DFT results

Q: What does r²SCAN give for HfZr<sub>2</sub>Co<sub>9</sub>(01-15) (R-3m)?
A: The surface energy is 2.35 J/m2.